Simulation summary

rev-vdW-DF2 run on S3SeTe5Y6 (Cm) finished: formation enthalpy = -1.68 eV atom⁻¹
r²SCAN+D3(BJ) run on IrPS3Se (C2/m) finished: formation enthalpy = -0.42 eV atom⁻¹
r²SCAN run on Ag2GeS3 (Cmc2_1) finished: formation enthalpy = -0.30 eV atom⁻¹ [measured: formation enthalpy = -198 kJ/mol (298 K, EMF)]
PET-OMat-S (machine-learned potential) run on TaNb4Mn5 (P4/mmm) finished: formation enthalpy = -0.17 eV atom⁻¹